{"formula": "bare Pd(100) following chlorine adsorption, 0.8 × 10¹⁴ cm⁻² Cl added", "case": "reaction 1/2 Cl2(g) → Cl(surface), 1.21 nm² slab cell", "xc": "rev-vdW-DF2//r2SCAN+rVV10", "remark": "r2SCAN+rVV10 missed its lab check; its electronic state is in doubt; r2SCAN+rVV10's magnetism here may be an artefact", "coverage-averaged reaction energy, 0 → this coverage [eV]": -2.09}